First-principles data

NbOBr2Cl (space group P-421m, #113); r²SCAN+rVV10; energy of formation: -1.70 eV/atom
SmNiAs (space group P-6m2); DFT-r2SCAN; energy of formation: -1.16 eV/atom
Fe2Co2Al (space group R-3m), (01-15) surface; DFT-r2SCAN; surface energy: 2.40 J/m2
Dy2Co2In (space group Cmmm), neutral In vacancy; DFT-r2SCAN (remark: 4f moments left out); change of the net moment by a vacancy: 0.17 μB
Y2ScN3 (space group P-3m1); DFT-HSE06; computed least direct gap: 1.64 eV
YAgTeS (space group P21, #4), (001) facet; DFT-r2SCAN; adsorption energy of whole H2 in r2SCAN: -0.18 eV
barium metatantalate (BaTa2O6) (space group Pbam, #55), (100) facet; DFT-r2SCAN; surface energy: 0.88 J/m2
Y5Ge3C (space group C2/m), no spin; DFT-r2SCAN; density: 5.42 g/cm³; cohesive energy: 5.29 eV/atom; states at Fermi level: 0.456 per eV per atom
scandium indium fluoride ScInF6 (space group R-3, #148); DFT-HSE06; computed least direct gap: 8.37 eV
Ga2SbP (space group P-4m2, #115), (112) facet; the study of adsorption in HSE06 (starting from r²SCAN's structures); adsorption energy of H by HSE06: 0.27 eV
ScSbTe3 (space group P21/m, #11); r²SCAN+rVV10; net moment: 0.00 μB/atom
calcium tin oxide Ca5Sn3O (space group I4/mcm, #140); DFT-r2SCAN; computed band gap: 0.00 eV
Sc2CoIr5B2 (space group P4/mbm), (311) surface, no spin; DFT-r2SCAN; work function: 4.48 eV
Sr2PtZn3 intermetallic (space group Fmmm, #69); DFT-r2SCAN; net moment: 0.00 μB/atom
Ta4GaB (space group Cmcm); DFT-r2SCAN; mean surface energy of the equilibrium shape: 2.40 J/m²; share of the equilibrium shape on its main form of face: 33 %; flatness of the equilibrium shape: 1.159; elongation of the equilibrium shape: 1.08; sphericity of the equilibrium shape: 0.93; formation energy of a 5 nm particle: -0.047 eV per atom
Ba6SnSbN2 (space group P-6m2, #187), (11-20) facet; DFT-r2SCAN; work function: 2.14 eV
Ba3V2O7 (space group I4/mmm); r²SCAN+rVV10 (remark: the magnetic order is undecided); net moment: 0.17 μB/atom
Lu5Si3C (space group P63/mcm, #193), (0001) facet; DFT-r2SCAN; work function: 2.68 eV
SrBiMnFeO6 (space group R3, #146), element: Mn; PBEsol+U+V; mean U by linear response: 7.63 eV; mean V to the ligands by linear response: 1.29 eV; d share of the valence-band top by PBEsol+U+V: 7 %
Na2ZnSe2 (space group Ibam); DFT-r2SCAN; electronic permittivity by r2SCAN: 4.55
strontium nickel phosphide SrNi5P2 (space group Immm, #71), (121) facet; DFT-r2SCAN; surface energy: 1.31 J/m2
cesium silver niobium telluride Cs2AgNbTe4 (space group Fddd, #70); G0W0 from r²SCAN (with r²SCAN's spin-orbit coupling added); computed least direct gap by G0W0 with spin-orbit coupling: 2.41 eV; computed excess of the least direct gap over the band gap by G0W0 with spin-orbit coupling: 0.16 eV
hafnium tantalum nitride HfTa5N6 (space group P-62m, #189); DFT-r2SCAN; shear modulus: 191 GPa; Young's modulus: 476 GPa
sodalite-type Sr4Al6WO16 (space group I-43m, #217); HSE06 with spin-orbit coupling where it matters, over all directions; mean electron mass: 0.57 m_e
lead tin tungsten telluride Pb8Sn7WTe16 (space group Cm, #8); DFT-HSE06; computed band gap: 0.00 eV
scandium hafnium nitride Sc4HfN5 (space group Immm, #71); DFT (LDA); energy of formation: -2.33 eV/atom
molybdenum cobalt carbide Mo3Co3C (space group Fd-3m, #227); DFT-r2SCAN; volume: 12.1 Å³/atom
rubidium lithium gallium fluoride Rb2LiGaF6 (space group R-3m, #166); DFT-r2SCAN; net moment: 0.00 μB/atom
barium strontium titanium oxide Ba24Sr11TiO36 (space group P1, #1); DFT-r2SCAN; energy of formation: -2.79 eV/atom
Sr2Pd3Sb3 (space group Immm), (001) surface; learned potential, on a structure that it relaxed and DFT didn't; adsorption energy of H by a learned potential, on a structure that it relaxed and DFT didn't: 0.378 eV; adsorption energy of CO by a learned potential, on a structure that it relaxed and DFT didn't: -0.31 eV; adsorption energy of H less that of CO by a learned potential, on a structure that it relaxed and DFT didn't: 0.69 eV
CaZnO2 (space group Pnma); r²SCAN+rVV10; volume: 11.7 Å³/atom
La11Rh4In9 intermetallic (space group Cmmm, #65); r²SCAN+rVV10; bulk modulus: 57 GPa